Simulation summary

r²SCAN predicts that GeSi3C4 (#121) has an electronic permittivity by r2SCAN of 6.82.
r²SCAN predicts that TlIn2I3 (P-3m1) has an electronic permittivity by r2SCAN of 7.43.